With LAK, we obtain for the Ti-Cu compound Ti<sub>3</sub>Cu (Pm-3m, cubic) (in the unit cell of Zr<sub>3</sub>Cu) a density of states within about 0.2 eV of the Fermi level of 1.206 states/eV per atom, a mean Fermi velocity of 2.268 10⁵ m/s, a spin polarisation near the Fermi level of 0.90 % and a largest spin moment on one atom of 1.265 μB.